Simulation summary

MnIn2 [P4/mmm]; RPA@PBEsol (remark: doubtful: it includes the strain energy of another functional's geometry); formation energy: 0.06 eV per atom